DFT results

Calculations on AlHCl2 adsorbed on the Al/Co-terminated CoAl(110) surface with rev-vdW-DF2 yield a closest Al(ads)–Co(surf) contact of 2.43 angstrom, a shortest bond from adsorbate Al to surface Al of 2.77 angstrom, a closest Cl(ads)–Al(surf) contact of 2.74 angstrom, a closest H(ads)–Co(surf) contact of 1.53 angstrom, a d_max(Al-Cl) within the adsorbate of 2.21 angstrom and an internal Al-H bond length of the adsorbate of 1.98 angstrom.